First-principles data

With r2SCAN meta-GGA, we obtain for diffusion of tantalum along the Σ3 (112)[1-10] symmetrical tilt grain boundary in body-centered cubic molybdenum (remark: this method missed its lab check) an energy of the substitutional Ta above the most stable state of Ta there of 0.00 eV and an energy of the pair of substitutional Ta and a vacancy on Mo sites above the most stable state of Ta there of 2.68 eV. Calculations on Ta grain boundary diffusion along the Σ9 (221)[1-10] symmetric tilt boundary in fcc Rh with DFT (PBEsol) (remark: the same calculation in r2SCAN missed its lab check) yield an energy of the substitutional Ta above the most stable state of Ta there of 0.00 eV, an energy of the pair of substitutional Ta and a vacancy on Rh sites above the most stable state of Ta there of 1.32 eV and an energy of the Ta interstitial or interstitialcy above the most stable state of Ta there of 2.16 eV.